Computed values

Cu$_{2}$TiF$_{7}$ [#4] by r2SCAN+U => largest atomic moment 0.47 μB, magnetisation 0.09 T, size of the spin polarisation at Fermi level 100 %, lead of parallel spins over the best other order 22.1 meV per magnetic atom
Zn$_{4}$MnO$_{2}$N$_{3}$ [#1] by r2SCAN+rVV10 (remark: the magnetic order is undecided) => net magnetic moment 0.20 μB/atom
TaMoN$_{2}$ [#194] by DFT (PBE) => calculated band gap 0.00 eV
Rb$_{4}$PdO$_{3}$ [#74] by r2SCAN meta-GGA => calculated band gap 0.87 eV